DFT results

Calculations on a near-interface O vacancy with 2 N substituted for 2 O beside it, for amorphous SiO2 on amorphous InGaZnO4 (1.2 Å into the amorphous InGaZnO4 from interface 2) with HSE (remark: one site in one model; this method missed its lab check) yield an A_iso(115In) of the atom with the highest spin population, q = -1 of 2792.0 MHz. Calculations on V_O defect in the interface region of a-HfO2 on a-InGaZn4O7 (5.5 Å into the amorphous InGaZn4O7 from interface 1, at a site bonded to 1 In + 3 Zn) with HSE (remark: one site in one model; this method missed its lab check) yield an A_iso(115In) of the atom with the highest spin population, q = +1 of 3123.6 MHz. With HSE, we obtain for V_O defect in the interface region of a-HfO2 on a-InGaZnO4 (2.4 Å into the amorphous InGaZnO4 from interface 1, at a site bonded to 1 Ga + 2 In + 1 Zn) (remark: one site in one model; this method missed its lab check) an A_iso(115In) of the atom with the highest spin population, q = +1 of 6934.3 MHz. Calculations on V_O defect in the interface region of a-Al2O3 on a-InGaZn4O7 (0.4 Å into the amorphous Al2O3 from interface 2, at a site bonded to 2 Al + 1 In) with HSE (remark: one site in one model; this method missed its lab check) yield an A_iso(115In) of the atom with the highest spin population, q = +1 of 4111.7 MHz.